Computed values

formula & system & method & remark & result \\
\hline
Cl at the (21-31) twin boundary in hcp Ru & substituting on the most compressed Ru site, one solute atom per 0.93 nm² & r2SCAN meta-GGA & this method missed its lab check & segregation energy from a substitutional site in bulk Ru (negative if bound) -0.43 eV \\
interfacial Ag at coincident Ru(0001)/low-quartz SiO$_{2}$(0001) (O-terminated) & solute coverage 1 atom per 0.82 nm², 13:4 coincidence cell, 13.9° rotation, SiO$_{2}$ strained -0.9% and -0.9% & DFT (PBEsol) & not checked against measurements; an idealized interface, with no sites tried inside the SiO2 & segregation energy from a substitutional site in bulk Ru (negative if bound) (most stable site) -1.51 eV \\